adsorbate-free Co(0001), surface Co atom (bonded to 9 Co, and to Si of the adsorbate; level with the adsorbate-free surface's top heavy atom; one of 2 alike) beside the adsorbed product of the step SiH2Cl* → SiH2* + Cl* (earlier: SiH2Cl2 dissociates at its bond to Cl), 1.19 nm⁻² coverage; RPBE ΔSCF on r2SCAN+rVV10 geometries (remark: its lab check passed, but had no case like this; the product may have lower forms; about the mean of a spin-split line); Co 2p3/2 core-level shift with respect to the substrate line -0.08 eV
beta-Si₃N₄ (0001) (clean surface), Co atom (in C12H9Co2O6; bonded to 5 C and Co; one of 2 alike) of reacted dicobalt hexacarbonyl tert-butylacetylene (split into C12H9Co2O6 (on N and Si) and H (on N)), 0.67 nm⁻² coverage; HSE06 ΔSCF on r2SCAN+rVV10 geometries (remark: not checked against measurements; the surface is metastable, as it has a lower form; other products may be lower; less sure for a transition metal in a compound); core-level Co 2p3/2 binding-energy shift (relative to Co bonded to 5 C and Co in gaseous CCTBA) -0.75 eV
bare CoSi2(111), ending in a Si-Co-Si trilayer, surface Co atom (bonded to 7 Si, and to Hf of the adsorbate; 0.5 Å below the adsorbate-free surface's top heavy atom) beside intact adsorbed HfI4, coverage 0.91 per nm²; r2SCAN ΔSCF on r2SCAN+rVV10 geometries (remark: its lab check passed, but had no case like this; at best metastable, as a reacted form is lower); Co 2p3/2 core-level shift with respect to the substrate line 0.21 eV; Co 2p3/2 BE shift from the substrate line (initial-state part only) 0.38 eV; final-state term of ΔE_B(Co 2p3/2) relative to the substrate peak -0.17 eV
adsorbate-free Pt(111), Co atom (in C6H5CoO; bonded to 6 C, and to 2 Pt of the surface) of the adsorbed product of the step CoCp(CO)2 → Co(C5H5)(CO)* + CO*, 0.94 nm⁻² coverage; PBEsol ΔSCF on r2SCAN+rVV10 geometries (remark: not checked against measurements; not fully relaxed in its magnetic state; the product may have lower forms; less sure for a transition metal in a compound); core-level Co 2p3/2 binding-energy shift (relative to Co bonded to 7 C in gaseous CoCp(CO)2, after adding the adsorbate-free surface's work function) -1.95 eV